{"compound": "SiO2 (amorphous, dried, strained and exposed Si, free OH: 1.4/nm²)", "system": "C atom (in C3H7Cl2Si; bonded to 2 H, C and Si) of reacted Si(nPr)Cl3 (split into C3H7Cl2Si (on O) and Cl (on Si)), coverage 0.69 per nm²", "method": "HSE06 ΔSCF on r²SCAN+rVV10 geometries", "remark": "not checked against measurements; one small patch, and a learned potential made the glass; the surface is metastable, as it has a lower form; other products may be lower", "core-level C 1s binding-energy shift (relative to C bonded to 2 H, C and Si in gaseous Si(nPr)Cl3) [eV]": -0.50}
{"compound": "initially bare Mo(100), after adsorbing 7.6 S per nm²", "system": "reaction H2S(g) → S(surface) + H2(g), 0.79 nm² cell", "method": "r²SCAN+rVV10", "remark": "this method missed its lab check; r2SCAN+rVV10's magnetism here may be an artefact", "mean differential reaction energy over the range from zero to this coverage [eV]": -3.10}
{"compound": "Se-site As in free-standing 1T-PtSe2 single layer", "method": "rev-vdW-DF2", "remark": "such values missed their lab check", "(+1/0) level relative to the valence band maximum [eV]": -0.11, "(+1/0) level's depth below the conduction band minimum [eV]": 1.41, "(+1/0) charge transition level relative to the vacuum level [eV]": -5.97, "(0/−1) level relative to the valence band maximum [eV]": 0.73, "(0/−1) level's depth below the conduction band minimum [eV]": 0.57, "(0/-1) charge transition level relative to the vacuum level [eV]": -5.13}
{"compound": "a-InGaZnO4 at a low density of 4.75 g/cm³", "system": "Ga atom (neighbours O at 1.83, 1.88 and 1.93 Å; H at 1.53 Å; nearest metal In at 2.99 Å; 1.53 Å from the defect) at an O vacancy holding two H (charge 0; as two H on metals; the missing O was bonded to 1 In, 1 Ga and 1 Zn; nearest metals Ga at 2.0 Å, Zn at 2.2 Å, In at 2.2 Å, Ga at 3.0 Å and Zn at 3.7 Å)", "method": "LAK on r²SCAN geometries", "remark": "such values missed their lab check; a learned potential made the glass", "NQCC C_Q for Ga-71 [MHz]": -30.8, "quadrupolar asymmetry": 0.29}
{"compound": "vapor-phase conversion of TiI4 and Al(CH3)2Cl into TiClI3 and Al(CH3)2I by exchange of ligands", "method": "ωB97X-D3(BJ)", "ΔS_rxn at 298 K and 1 bar [J/(mol K)]": 17.4, "zero-point energy difference (products minus reactants) [kJ mol⁻¹]": 0.3}
{"compound": "one Nb atom on free-standing graphene with a single C vacancy whose 3 rim atoms are replaced by N", "method": "r²SCAN+rVV10", "remark": "this method missed its lab check; the saddle is unconfirmed", "transition-state energy for penetration relative to the free atom [eV]": -3.35, "energy at the through-sheet saddle point with respect to bulk niobium [eV]": 3.42, "transition-state energy of through-layer migration, adatom on the pristine layer as reference [eV]": -2.10}
{"compound": "bare Si(100) p(2×2) surface with tilted dimers", "system": "surface Si atom (bonded to 3 Si, and to N of the adsorbate; 0.5 Å below the adsorbate-free surface's top heavy atom) beside intact adsorbed benzotriazole, coverage 0.85 per nm²", "method": "HSE06 ΔSCF on r²SCAN+rVV10 geometries", "remark": "its lab check passed, but had no case like this", "Si 2p3/2 XPS binding energy referred to the vacuum level of the surface before adsorption and calibrated to a single measured peak [eV]": 105.24, "Si 2p3/2 CLS relative to the substrate component [eV]": 0.95}
{"compound": "Y2CuGe6", "space_group": "Amm2", "system": "r2SCAN structure, axes b < a < c", "method": "HSE06 + Boltzmann transport with a constant mean free path", "remark": "the same calculation in r2SCAN missed its lab check", "ordinary low-field Hall coefficient RH for B ∥ a at 295 K (negative for electrons) [×10⁻¹⁰ m³/C]": 4.90, "weak-field ordinary Hall coefficient at 295 K with the magnetic field along the b axis [×10⁻¹⁰ m³/C]": 11.4, "low-field ordinary RH (295 K, H ∥ c) [×10⁻¹⁰ m³/C]": 9.52, "low-field ordinary Hall constant at 295 K, averaged over field directions (positive if hole-like) [×10⁻¹⁰ m³/C]": 8.62}
{"compound": "Pca2₁ HfO2", "system": "(101) film at +2% biaxial strain, uniform polarization reversal with the polar and spacer layers swapping roles", "method": "DFT (PBEsol)", "remark": "not checked against measurements", "switched charge density along c divided by two (Ps) [μC/cm2]": 49.2}
{"compound": "BH2N(C(CH3)(NCH3))(CH3)* → BHN(C(CH3)(NCH3))(CH3)* + H* on the Cu(111) surface", "method": "rev-vdW-DF2", "length of the breaking B-H bond in the transition state [Å]": 1.96, "modulus of the imaginary harmonic frequency of the transition structure on a rigid slab [cm^-1]": 699, "net adsorbate charge at the transition state from Bader analysis [e]": -0.32, "change in forward activation energy on including zero-point energy [eV]": -0.11}
{"compound": "aqueous reaction HOOCCOOH + Al(OH)2(OAl(OH)2(H2O))(H2O) → Al(OH)2(OC(O)(C(O)(OH)))(H2O) + Al(OH)3(H2O)", "system": "undissociated molecules at 1 mol/L in pure water, no explicit solvent", "method": "DLPNO-CCSD(T)/CBS//B3LYP-D4 plus ωB97M-V/SMD solvation", "remark": "checked against only a few measurements", "Gibbs free energy of reaction at 25 °C [kJ mol⁻¹]": 16.6}
{"compound": "the aqueous equilibrium CH4N5⁺ ⇌ CH3N5 + H⁺", "system": "ligand, in any protonation state: 5-aminotetrazolate", "method": "LC-ωPBE-D3(BJ)/SMD//B3LYP-D4 with no outer waters and a literature proton hydration energy", "remark": "the same calculation in ωB97M-V/SMD missed its lab check; the method's mean absolute error on like measurements is 3.8 log units", "−log₁₀ Ka (T = 25 °C)": 0.2}
{"compound": "Al2O3 (amorphous, 7.2 surface OH per nm²)", "system": "surface Al atom (bonded to 5 O; 2.0 Å below the adsorbate-free surface's top heavy atom) beside reacted Ta(NMe2)5 (turned into C10H31N5Ta (with H from the slab, on O)), coverage 0.45 per nm²", "method": "HSE06 ΔSCF on r²SCAN+rVV10 geometries", "remark": "its lab check passed, but had no case like this; one small patch, and a learned potential made the glass; the surface is metastable, as it has a lower form; its calibration, in a metal, may not carry over; other products may be lower", "Al 2p3/2 XPS binding energy referred to the vacuum level of the surface before adsorption and calibrated to a single measured peak [eV]": 79.55}
{"compound": "(023) twin in C54 TiSi2", "system": "with a the shortest axis and c the longest", "method": "DFT (r2SCAN)", "remark": "not checked against measurements", "W_sep (work of separation) [J/m^2]": 2.62}
{"compound": "hydroxylated wurtzite ZnO(0001), with 5.6 bridging OH per nm²", "system": "band of the symmetric C-H stretch of CH3 bonded to Si (3 modes per cell) at the reacting site after the step O-H* + SiMe3(NMe2) → O-SiMe3* + HNMe2, 1.1 nm² cell", "method": "rev-vdW-DF2", "remark": "the slab has an unscreened polarization field; the product may have lower forms", "average length of the stretching bonds [Å]": 1.104}
{"compound": "zinc-blende SiGe", "space_group": "F-43m", "system": "vacancy of Ge next to a vacancy of Si, an ordered alloy, charge -3, spin 1/2, about C1 symmetry, nucleus: Si with 4 Ge at 2.41 to 2.45 Å, 5.69 Å from the atom with the most spin", "method": "hybrid DFT (HSE06)", "remark": "sensitive to the k-mesh; the isotropic part lacks core polarization", "isotropic hyperfine constant a(²⁹Si) [MHz]": -37.3, "²⁹Si anisotropic HFCC A_aniso (A∥ = A_iso + 2A_aniso) [MHz]": -5.19}
{"compound": "Ru", "space_group": "No. 194", "system": "Ir solute–vacancy exchange jump into a neighboring Ru site, 2.64 Å jump with fractional vector 0.33, 0.67, 0.5", "method": "DFT (PBEsol)", "remark": "not checked against measurements", "forward hop barrier [eV]": 2.75}
{"compound": "MgO", "space_group": "Fm-3m", "system": "in shear on (111) along [-1-12], other stresses relaxed", "method": "RPBE", "true shear stress τ at γ = 1.4% [GPa]": 1.28, "true shear stress τ at γ = 3.5% [GPa]": 3.13, "true shear stress τ at γ = 7% [GPa]": 5.89, "true shear stress τ at γ = 10.5% [GPa]": 8.20, "true shear stress τ at γ = 14% [GPa]": 9.99}
{"compound": "aqueous Ga(OH)2(H2O)-AsH2 + HF reaction (Ga–As cleavage, GaAs cluster model)", "system": "3 further explicit waters, etchant at 1 mol/L, a path on which the metal first binds the new group", "method": "ωB97M-V/SMD//B3LYP-D4", "remark": "this method missed its lab check; includes the metal's uptake of water; the metal may hold too few waters", "reactant complex (RC) electronic energy relative to infinitely separated reactants [kJ mol⁻¹]": -69.5, "electronic energy of the first transition state (Ga-F bond formation) relative to the separated reactants [kJ mol⁻¹]": -42.2, "electronic energy change from the separated reactants to the first intermediate (metal bearing a new group other than water, bond still intact) [kJ mol⁻¹]": -91.7, "electronic energy change from the isolated reactants to transition state 2 (hydrogen transfer) [kJ mol⁻¹]": -6.7, "electronic energy, with respect to the isolated reactants, of the second intermediate with the bond unbroken and a new group other than H2O bound to the metal centre [kJ mol⁻¹]": -62.1, "relative electronic energy of TS3 (Ga-As scission, separated reactants set to zero) [kJ mol⁻¹]": -61.2}
{"compound": "bare Co(0001)", "system": "surface Co atom (bonded to 9 Co, and to C of the adsorbate; 0.1 Å above the adsorbate-free surface's top heavy atom; one of 3 alike) beside reacted GaEt3 (split into C4H10Ga (on Co) and C2H5 (on Co)), coverage 1.19 per nm²", "method": "r²SCAN ΔSCF on r²SCAN+rVV10 geometries", "remark": "its lab check passed, but had no case like this; other products may be lower; about the mean of a spin-split line", "Co 2p3/2 CLS relative to the substrate component [eV]": -0.06, "initial-state contribution to the Co 2p3/2 core-level shift relative to the substrate peak [eV]": -0.11, "Co 2p3/2 XPS shift due to final-state effects, measured from the substrate's own peak [eV]": 0.05}
{"compound": "amorphous multicomponent oxide with In, Ga and Zn cations in a mole ratio of 5:1:3", "system": "Zn atom (bonded to 3 O and 1 H; to 4 O without the defect; 1.66 Å from the defect) at interstitial H (charge -1; as H on metal; nearest metals Zn at 1.6 Å, Zn at 1.7 Å, Zn at 2.9 Å, In at 2.9 Å and Ga at 3.0 Å)", "method": "HSE06 on r²SCAN geometries", "remark": "such values missed their lab check; a learned potential made the glass; usually not the lowest form at this charge; the sign means little, as η is near 1", "⁶⁷Zn quadrupole coupling C_Q (eQV_zz/h) [MHz]": -17.5}
{"compound": "gaseous IrH(PF3)3", "system": "name: hydridotris(trifluorophosphine)iridium", "method": "r²SCAN-D4//ωB97X-D3(BJ)", "remark": "not checked against measurements", "first vertical ionization energy [eV]": 8.88, "first adiabatic ionization energy [eV]": 8.34, "E(neutral) − E(anion) with both at the neutral equilibrium geometry [eV]": 1.27, "adiabatic EA [eV]": 2.26, "vertical detachment energy of the anion [eV]": 3.24}
{"compound": "bare rutile TiO2(110)", "system": "reaction MoO2Cl2 → MoO2Cl* + Cl* (dissociative adsorption), 1.15 nm² cell", "method": "RPBE//r²SCAN+rVV10", "remark": "not checked against measurements; sensitive to the slab's thickness", "adsorption energy before reaction, E(adsorbed) − E(separated) [eV]": 0.02, "reaction energy ΔE, separated reactants → product [eV]": -0.34, "reaction energy relative to the separated reactants, product at the best site found [eV]": -0.18}
{"compound": "polar orthorhombic (Pca21) Hf0.5Zr0.5O2 with Ti on 9.38% of the cation sites", "system": "stress-free, one quasi-random Zr15Hf14Ti3O64 cell", "method": "r²SCAN+rVV10", "remark": "not checked against measurements", "unit-cell parameter a [Å]": 5.251, "cell parameter b [Å]": 5.009, "lattice parameter c [Å]": 5.046}